{"formula": "the gas-phase dissociative electron attachment e⁻ + HfBr(NMe2)3 → HfBr(NMe2)2 + NMe2⁻", "xc": "PBE0-D3(BJ)//ωB97X-D3(BJ)", "remark": "not checked against measurements", "thermochemical threshold at 0 K [eV]": 3.68}